Computed values

At the r²SCAN+rVV10 level, Ga2 S1 Sb2 Se4 Te1 (space group Pm) (remark: doubtful: it includes the strain energy of another functional's geometry) shows an energy of mixing from SbGaSe2Te and SbGaSe2S in the Pm structure of 17.42 meV/atom.